We ran r²SCAN with HSE06 band edges on Mg on Tb's site in TbTaO4 in C2/c (in the growth that favours it most) (remark: further charges may be stable) and found that its formation energy (EF = Eg/2) is 0.61 eV.
When F on O's site in Na2Ca3B5O8(SO4)2(OH)2Cl in C2/c (site 8f at 0.15 0.14 0.27, in the growth that favours it most) is calculated with r²SCAN with HSE06 band edges, the formation energy (EF = Eg/2) is 2.13 eV.
We ran r²SCAN with HSE06 band edges on a chlorine atom occupying an oxygen lattice site (ClO) in As1 O5 Sb1 in No. 19 (site 4a at 0.05 0.5 0.97, in the growth that favours it most) and found that its formation energy (EF = Eg/2) is 1.27 eV.
We ran r²SCAN with HSE06 band edges on a gallium-on-indium antisite defect (GaIn) in Cu2InGaS4 (copper indium gallium sulfide) in No. 82 (in the growth that favours it most) and found that its formation energy (EF = Eg/2) is 0.06 eV.